According to DFT-r2SCAN, an O atom (bonded to 1 Ga and 2 Zn; 3.82 Å from the defect) at interstitial H (charge +1; as a hydroxyl; nearest metals Zn at 2.3 Å, Zn at 2.6 Å, Zn at 2.6 Å, Zn at 2.7 Å and Ga at 2.8 Å) in amorphous InGaZnO4 (a-InGaZnO4) (remark: not checked against measurements; a learned potential made the glass; without the cell's charged background, about 0.2 eV higher per unit of positive charge; with the core hole its sign may differ) has an initial-state O 1s core-level binding energy shift relative to the O average in the defect-free film of -0.67 eV and an O 1s binding energy shift in the initial-state approximation, relative to the same atom without the defect of -0.09 eV.